First-principles data

1. Ca₂Hf₃O₈(100) surface [C2/m], 15.7-Å-thick slab: HSE06 calculated band gap 4.47 eV
2. Zn₅HgSe₆ [P1]: GW (G₀W₀@r2SCAN) calculated band gap 1.34 eV